Calculated properties

amorphous Al₂O₃ surface with OH at an areal density of 7.2 nm⁻², C atom (bonded to 3 H and C; one of 2 alike) of intact adsorbed SiH3(NEt2), adsorbed at a surface density of 0.90 × 10¹⁴ per cm² by r2SCAN on r2SCAN+rVV10 geometries (remark: one small patch, and a learned potential made the glass; the surface is metastable, as it has a lower form) -> Bader charge of C (ground state) -0.04 e, Bader charge of C (with the core hole, counting its charge) -1.09 e, adsorbate's gain of Bader electrons with the core hole (which overstates the charge transfer) 0.08, range of the initial-state C 1s shifts over the like atoms (highest less lowest) 0.33 eV
SiO₂(101) (α-cristobalite, single SiOH: 4.9 nm⁻²), C atom (in C3H9OSi; bonded to 3 H and O) of the adsorbed product of the step O-SiMe3* + H2O2 → O-SiMe2(OMe)* + H2O (earlier: SiMe3(NMe2) binds at O-H and loses NMe2 as HNMe2), adsorbed at a surface density of 0.61 × 10¹⁴ per cm² by r2SCAN on r2SCAN+rVV10 geometries (remark: the product may have lower forms) -> Bader charge of C (ground state) 0.47 e, Bader charge of C (with the core hole, counting its charge) -0.59 e, adsorbate's gain of Bader electrons with the core hole (which overstates the charge transfer) 0.07